Computed values

rock salt ZrC (No. 225), B<sub>C</sub>, 1 of 16 replaced | r2SCAN meta-GGA | lattice constant a: 4.722 Å | mean distance from the doped site to its 6 nearest neighbours: 2.397 Å | change in volume per atom: 0.664 %
RbMnCl<sub>2</sub>Br (No. 140), neutral V<sub>Cl</sub>, 30-atom host supercell | SOGGA (remark: doubtful) | net spin moment of the cell: 0.035 μB | largest spin moment on one atom: 4.179 μB